DFT results

zinc-blende AlAs (F-43m), C on As's site next to Si on Al's site, charge 0 | r²SCAN (remark: such values missed their lab check, which had only other elements; one k-point can split like atoms by about 0.3 eV) | initial-state Al 2p binding-energy shift from the perfect crystal (mean over 3 atoms 2.6 Å from the defect's centre) 0.12 eV | initial-state Al 2p binding-energy shift from the perfect crystal (mean over 3 atoms 5.1 Å from the defect's centre) 0.17 eV | initial-state Al 2p binding-energy shift from the perfect crystal (mean over 2 atoms 5.6 Å from the defect's centre) -0.12 eV